We ran HSE06-D3(BJ)//r²SCAN+rVV10 on the etch step (*Si)SiF3 + HF(g) → *SiH + SiF4(g) (HF breaking the last Si-Si back bond; once the site has reacted with 2 F2) on (100)-oriented Si0.5Ge0.5 with a 2×1 surface whose dimer atoms each carry one F (Si–F = 1.56/1.58/1.59 Å and Si–Si = 2.34 Å at the reacting Si before scission of its 2.34 Å bond, 1.22 nm² supercell) (remark: its k-points omit Γ, so the gap may be too wide; one random arrangement of the alloy) and found that its computed HOMO–LUMO gap of the thin slab before the step, including surface states is 2.07 eV, its highest occupied orbital energy of the initial slab on the absolute vacuum scale is -7.51 eV and its vacuum-aligned LUMO level of the starting slab is -5.44 eV.

We ran HSE06-D3(BJ)//r²SCAN+rVV10 on the etch step (*N)2(*NH)GeF + HF(g) → (*N)2GeF2···*NH2 (HF adding across the Ge-N back bond (to *NH); Ge in place of the reacting Si atom) on β-Si3N4(0001) with 6.0 NH2 and 6.0 NH per nm² (1.50 nm² cell) and found that its computed HOMO–LUMO gap of the thin slab before the step, including surface states is 4.38 eV, its highest occupied orbital energy of the initial slab on the absolute vacuum scale is -5.09 eV, its vacuum-aligned LUMO level of the starting slab is -0.70 eV, its computed thin-slab energy gap at the reaction saddle point, taking surface states into account is 4.63 eV and its computed gap between the highest occupied and lowest unoccupied levels of the thin slab with adsorbed products, including surface states is 4.50 eV.

When the etch step (*O)3SiF + HCl(g) + H2O(g) → (*O)2SiClF + *OH + H2O(g) (HCl breaking the Si-O back bond, with H2O as the proton's relay) on SiO2(101) surface in the α-cristobalite phase with a silanol number of 4.9 OH/nm² (single silanols) (simulation box with 1.63 nm² in-plane area) is calculated with HSE06-D3(BJ)//r²SCAN+rVV10, the computed HOMO–LUMO gap of the thin slab before the step, including surface states is 7.75 eV, the highest occupied orbital energy of the initial slab on the absolute vacuum scale is -9.15 eV, the vacuum-aligned LUMO level of the starting slab is -1.40 eV, the computed Eg (thin slab with surface states, after the step, any gaseous product desorbed) is 7.43 eV, the highest occupied eigenvalue of the reacted slab, referenced to the vacuum level, with no gas-phase products present is -8.80 eV and the lowest unoccupied eigenvalue of the reacted slab, referenced to the vacuum level, with no gas-phase products present is -1.38 eV.

We ran r²SCAN+rVV10 on the etch step (*Si)2(*SiH)Si(NH2) + H2O(g) → (*Si)2Si(NH2)(OH) + *SiH2 (H2O breaking the Si-Si dimer bond) on silicon (100) surface in the 2×1 reconstruction with one hydrogen atom at each end of every dimer (simulation box with 1.18 nm² in-plane area) (remark: its k-points omit Γ, so the gap may be too wide) and found that its computed HOMO–LUMO gap of the thin slab before the step, including surface states is 1.67 eV, its computed thin-slab energy gap at the reaction saddle point, taking surface states into account is 1.70 eV and its computed gap between the highest occupied and lowest unoccupied levels of the thin slab with adsorbed products, including surface states is 1.71 eV.

When the etch step (*NH)(*O)SiF2 + HF(g) + H2O(g) → (*O)SiF3···*NH2 + H2O(g) (HF adding across the Si-N back bond, with H2O as the proton's relay; once the site has reacted with 1 HF) on non-crystalline Si2N2O with functional groups at areal densities of 1.7 nm⁻² (NH2), 3.4 nm⁻² (OH) and 3.4 nm⁻² (NH) (1.18 nm² cell, at the silicon atom that initially has bonds of 1.58 and 1.60 Å to fluorine, 1.62 Å to oxygen and 1.68 Å to nitrogen) is calculated with HSE06-D3(BJ)//r²SCAN+rVV10 (remark: its edge-sharing tetrahedra may be unusually reactive; one patch of a glass that a learned potential made; one site of one small amorphous model; other bonds change too; the surface is metastable, as it has a lower form), the computed Eg (thin slab with surface states, after the step, any gaseous product desorbed) is 5.29 eV, the highest occupied eigenvalue of the reacted slab, referenced to the vacuum level, with no gas-phase products present is -6.75 eV and the lowest unoccupied eigenvalue of the reacted slab, referenced to the vacuum level, with no gas-phase products present is -1.47 eV.